## SiOCH model surface of methylated a-SiO2 (2.8 Si-CH3/nm², 1.4 OH/nm²), reaction O-H* + Si(OH)(OtBu)3 → O-Si(OtBu)3* + H2O (Si(OH)(OtBu)3 = tris(tert-butoxy)(hydroxy)silane), 1.45 nm² cell, gas at 10 Pa
transition-state theory on HSE06-D3(BJ)//r2SCAN+rVV10 results
remark: r2SCAN+rVV10 missed its lab check on sticking probabilities; one patch of a glass that a learned potential made; the slab may have a lower form; with estimated vibrations
log10 of net reaction events per site per second at 150 °C, disregarding competing reactions: -11.1
log10 of net reaction events per site per second at 250 °C, disregarding competing reactions: -9.8
log10 of net reaction events per site per second at 350 °C, disregarding competing reactions: -8.9
log10 of net reaction events per site per second at 450 °C, disregarding competing reactions: -8.2